Simulation summary

Task: estimate the the study of a defect (r2SCAN, against HSE06's band edges) result for the H_i defect in Zn2GeO4 [R-3].
Answer: defect formation enthalpy at mid-gap E_F under the growth conditions most favourable to the defect -0.18 eV

Q: What does the study of a defect (r2SCAN, against HSE06's band edges) give for the Cu_i defect in ScAl3N4 [Cmmm]?
A: The defect formation enthalpy at mid-gap E_F under the growth conditions most favourable to the defect is 5.17 eV and the E_f(Cu_i) at E_F = E_VBM + E_g/2 with μ_Cu at its elemental value is 5.17 eV.

Task: estimate the the study of a defect (r2SCAN, against HSE06's band edges, with one trapped carrier's self-interaction removed) result for N on O's site in Sr2WO5 [P21/c].
Answer: defect formation enthalpy at mid-gap E_F under the growth conditions most favourable to the defect 0.67 eV

Task: estimate the the study of a defect (r2SCAN, against HSE06's band edges) result for the H_i defect in BeSiAs2 [P21].
Answer: defect formation enthalpy at mid-gap E_F under the growth conditions most favourable to the defect 1.95 eV

Task: estimate the the study of a defect (r2SCAN+rVV10, against HSE06's band edges) result for the As_Se defect in Be2TeSe [I-42d].
Answer: defect formation enthalpy at mid-gap E_F under the growth conditions most favourable to the defect 0.06 eV

Task: estimate the the study of a defect (r2SCAN+rVV10, against HSE06's band edges, with one trapped carrier's self-interaction removed) result for the Li_Be defect in ZnBe3Se4 [I-42m].
Answer: defect formation enthalpy at mid-gap E_F under the growth conditions most favourable to the defect -0.04 eV

Q: What does the study of a defect (r2SCAN+rVV10, against HSE06's band edges) give for the H_i defect in HgBe2Te3 [I-4m2]?
A: The defect formation enthalpy at mid-gap E_F under the growth conditions most favourable to the defect is 1.39 eV.

Task: estimate the the study of a defect (r2SCAN+rVV10, against HSE06's band edges) result for the H_i defect in TlYTe2 [R-3m].
Answer: defect formation enthalpy at mid-gap E_F under the growth conditions most favourable to the defect 1.10 eV

Task: estimate the the study of a defect (r2SCAN, against HSE06's band edges) result for N on O's site in HfZrO2Se2 [P21].
Answer: defect formation enthalpy at mid-gap E_F under the growth conditions most favourable to the defect 0.34 eV

Q: What does the study of a defect (r2SCAN, against HSE06's band edges) give for the H_i defect in Ca2SnSe3 [C2/c]?
A: The defect formation enthalpy at mid-gap E_F under the growth conditions most favourable to the defect is 1.67 eV.

Q: What does the study of a defect (r2SCAN+rVV10, against HSE06's band edges) give for the H_i defect in TlDySe2 [R-3m]?
A: The defect formation enthalpy at mid-gap E_F under the growth conditions most favourable to the defect is 1.40 eV and the E_f(H_i⁺, E_F = E_VBM) is 1.75 eV.

Q: What does the study of a defect (r2SCAN+rVV10, against HSE06's band edges, with one trapped carrier's self-interaction removed) give for the Se_Br defect in Rb6Sn2O3Br4 [P-3m1]?
A: The defect formation enthalpy at mid-gap E_F under the growth conditions most favourable to the defect is 0.06 eV.

Q: What does the study of a defect (r2SCAN, against HSE06's band edges) give for the Ni_i defect in BeSiO3 [Ibam]?
A: The defect formation enthalpy at mid-gap E_F under the growth conditions most favourable to the defect is 3.02 eV and the E_f(Ni_i) at E_F = E_VBM + E_g/2 with μ_Ni at its elemental value is 3.02 eV.

Q: What does the study of a defect (r2SCAN, against HSE06's band edges, with one trapped carrier's self-interaction removed) give for the Li_Mg defect in LaYMgTeSe3 [Pnma]?
A: The defect formation enthalpy at mid-gap E_F under the growth conditions most favourable to the defect is 0.41 eV.

Task: estimate the the study of a defect (r2SCAN, against HSE06's band edges) result for O vacancy in LiNbO3-type MgTiO3 [R3c].
Answer: defect formation enthalpy at mid-gap E_F under the growth conditions most favourable to the defect -0.33 eV

Q: What does the study of a defect (r2SCAN+rVV10, against HSE06's band edges) give for the Zn_Ga defect in Ga4GeSb2Se [I-42m]?
A: The defect formation enthalpy at mid-gap E_F under the growth conditions most favourable to the defect is 0.68 eV.

Q: What does the study of a defect (r2SCAN, against HSE06's band edges) give for the Na_Hg defect in Hg2Nb2O7 [C2/c]?
A: The defect formation enthalpy at mid-gap E_F under the growth conditions most favourable to the defect is 0.08 eV.

Task: estimate the the study of a defect (r2SCAN, against HSE06's band edges, with one trapped carrier's self-interaction removed) result for the P_S defect in Ca3PbS4 [P21/m].
Answer: defect formation enthalpy at mid-gap E_F under the growth conditions most favourable to the defect 0.62 eV

Q: What does the study of a defect (r2SCAN, against HSE06's band edges, with one trapped carrier's self-interaction removed) give for the N_O defect in AgPO3 [P21/c]?
A: The defect formation enthalpy at mid-gap E_F under the growth conditions most favourable to the defect is 2.23 eV.

Q: What does the study of a defect (r2SCAN, against HSE06's band edges) give for interstitial H in B3As2P [Cmc21]?
A: The defect formation enthalpy at mid-gap E_F under the growth conditions most favourable to the defect is 2.87 eV.

Q: What does the study of a defect (r2SCAN, against HSE06's band edges) give for the Te_I defect in Li2CuI3 [Cmc21]?
A: The defect formation enthalpy at mid-gap E_F under the growth conditions most favourable to the defect is 0.70 eV.

Q: What does the study of a defect (r2SCAN+rVV10, against HSE06's band edges) give for the H_i defect in chalcopyrite-type CuPN2?
A: The defect formation enthalpy at mid-gap E_F under the growth conditions most favourable to the defect is 2.38 eV and the E_f(H_i⁺, E_F = E_VBM) is 0.68 eV.

Task: estimate the the study of a defect (r2SCAN, against HSE06's band edges) result for the P_S defect in Ag2ZnSiS4 [Pc].
Answer: defect formation enthalpy at mid-gap E_F under the growth conditions most favourable to the defect 1.05 eV

Q: What does the study of a defect (r2SCAN, against HSE06's band edges) give for interstitial H in CuHg2BS4 [I-4]?
A: The defect formation enthalpy at mid-gap E_F under the growth conditions most favourable to the defect is 1.11 eV.

Task: estimate the the study of a defect (r2SCAN+rVV10, against HSE06's band edges) result for the Ca_Sm defect in Sm3YPt4O14 [R-3m].
Answer: defect formation enthalpy at mid-gap E_F under the growth conditions most favourable to the defect -0.15 eV

Task: estimate the the study of a defect (r2SCAN, against HSE06's band edges) result for the H_i defect in La3TaO7 [Pnma].
Answer: defect formation enthalpy at mid-gap E_F under the growth conditions most favourable to the defect 0.50 eV

Q: What does the study of a defect (r2SCAN+rVV10, against HSE06's band edges) give for the H_i defect in WMoS4 [Pnma]?
A: The defect formation enthalpy at mid-gap E_F under the growth conditions most favourable to the defect is 2.17 eV.

Task: estimate the the study of a defect (r2SCAN, against HSE06's band edges) result for the Pd_Ag defect in RbAgMgSnO4 [P21/c].
Answer: defect formation enthalpy at mid-gap E_F under the growth conditions most favourable to the defect 1.82 eV

Task: estimate the the study of a defect (r2SCAN+rVV10, against HSE06's band edges) result for Li on Mg's site in chalcopyrite MgSnAs2 [I-42d].
Answer: defect formation enthalpy at mid-gap E_F under the growth conditions most favourable to the defect 0.58 eV

Task: estimate the the study of a defect (r2SCAN, against HSE06's band edges) result for the F_i defect in Be2SiCN4 [Pc].
Answer: defect formation enthalpy at mid-gap E_F under the growth conditions most favourable to the defect 6.39 eV and E_f(F_i) at E_F = E_VBM + E_g/2 with μ_F at its elemental value 2.06 eV

Q: What does the study of a defect (r2SCAN, against HSE06's band edges, with one trapped carrier's self-interaction removed) give for the Li_i defect in beta-HfB2O5?
A: The defect formation enthalpy at mid-gap E_F under the growth conditions most favourable to the defect is -0.84 eV and the interstitial formation energy at mid-gap (elemental reference) is -2.71 eV.

Q: What does the study of a defect (r2SCAN, against HSE06's band edges) give for the H_i defect in ScInTe3 [Pnma]?
A: The defect formation enthalpy at mid-gap E_F under the growth conditions most favourable to the defect is 1.86 eV.